Simulation summary

Within DFT-PBEsol, the Li-Zr-Rh-Sn compound LiZrRhSn in #216 is found to have a conduction-band effective mass of 2.80 m_e.
Within r²SCAN+rVV10, Nb4Ir4Ga2BiSb in #82 (remark: doubtful) is found to have a conduction-band effective mass of 0.27 m_e.
Within r²SCAN+D3(BJ)-ATM, Li2InAlSeS3 in Cm is found to have a conduction-band effective mass of 0.28 m_e.
Within DFT-PBEsol, In2AlP2As in #156 is found to have a conduction-band effective mass of 0.07 m_e.
lithium silver aluminum selenide (LiAgAl2Se4) in #82 was studied in mBJ, where its conduction-band effective mass equals 0.26 m_e.
Within DFT (LDA), InGa2Al3Se3S3 in P31m is found to have a conduction-band effective mass of 0.47 m_e.
Al2Ga3N3O3 in Pmm2 was studied in MS0, where its conduction-band effective mass equals 0.28 m_e.
Within revTPSS, rubidium silver sulfide (RbAgS) in #129 is found to have a conduction-band effective mass of 0.21 m_e.
sodium iridium sulfide (NaIrS2) in #160 was studied in mBJ, where its conduction-band effective mass equals 0.53 m_e.
Within DFT-PBEsol, HfSnGe2O8 in #8 is found to have a conduction-band effective mass of 0.35 m_e.
Ag2PAsO6 in #2 was studied in DFT-PBEsol, where its conduction-band effective mass equals 0.40 m_e.
GeSc2S4 in #160 was studied in rVV10 (remark: doubtful: the gap is so narrow that the bands may be inverted), where its conduction-band effective mass equals 0.76 m_e.
Within r²SCAN+D3(BJ), Ga4Al3NP6 in #160 is found to have a conduction-band effective mass of 0.25 m_e.
Within r²SCAN+rVV10, ZrHfGeS6 in #156 is found to have a conduction-band effective mass of 0.50 m_e.
Within AM05, cesium magnesium gold sulfide (CsMgAuS2) in #67 is found to have a conduction-band effective mass of 0.44 m_e.
RbAgBr2 in P4/nmm was studied in DFT-PBEsol, where its conduction-band effective mass equals 0.26 m_e.
aluminum niobate (AlNbO4) in #216 was studied in r²SCAN+D3(BJ)-ATM, where its conduction-band effective mass equals 2.38 m_e.
scandium silver sulfide (ScAgS2) in #164 was studied in BEEF-vdW, where its conduction-band effective mass equals 0.66 m_e.
YScIn2N4 in Pmm2 was studied in DFT-PBEsol, where its conduction-band effective mass equals 0.22 m_e.
Within r²SCAN+D3(BJ), In3GaTe4I4 in P1 is found to have a conduction-band effective mass of 0.40 m_e.
Within DFT-PBEsol, bismuth copper oxide (BiCuO2) in #194 is found to have a conduction-band effective mass of 0.39 m_e.
Within DFT-r2SCAN, cadmium mercury magnesium telluride (CdHg2MgTe4) in #82 is found to have a conduction-band effective mass of 0.07 m_e.
Within BEEF-vdW, magnesium cadmium zinc telluride (MgCd2ZnTe4) in #160 is found to have a conduction-band effective mass of 0.09 m_e.
Within DFT-r2SCAN, sodium lithium niobium sulfide (NaLiNb2S4) in #164 is found to have a conduction-band effective mass of 0.61 m_e.
lithium copper scandium telluride (LiCuSc2Te4) in #121 was studied in DFT-r2SCAN, where its conduction-band effective mass equals 1.25 m_e.
Within DFT-r2SCAN, sodium cadmium antimonide (NaCdSb) in #194 is found to have a conduction-band effective mass of 0.06 m_e.
magnesium zinc sulfide (MgZn4S5) in #160 was studied in DFT-HSE06, where its conduction-band effective mass equals 0.21 m_e.
Within DFT-r2SCAN, strontium gallium niobium oxide (Sr2GaNbO6) in #87 (remark: doubtful) is found to have a conduction-band effective mass of 1.48 m_e.
Within DFT (LDA), Li2PbGeS3Se in Cm is found to have a conduction-band effective mass of 0.37 m_e.
Within mBJ, Ga3AlP2Sb2 in #35 (remark: doubtful) is found to have a conduction-band effective mass of 0.20 m_e.
Ga2BiSbO8 in #71 was studied in HISS+SOC, where its conduction-band effective mass equals 0.26 m_e.
potassium sodium zinc phosphide (KNaZn2P2) in #164 was studied in DFT-HSE06, where its conduction-band effective mass equals 0.19 m_e.